Calculated properties

crystal & symmetry & theory & energy of formation [eV per atom] \\
\hline
CuMnSnSe4 & No. 74 & r2SCAN & -0.52 \\
Na2ZnFe(PO4)2 & No. 14 & r2SCAN+U & -2.32 \\
Pd2Au3Sn8 & No. 10 & r2SCAN & -0.20 \\
Sr3YbI8 & No. 8 & r2SCAN+rVV10 & -1.85 \\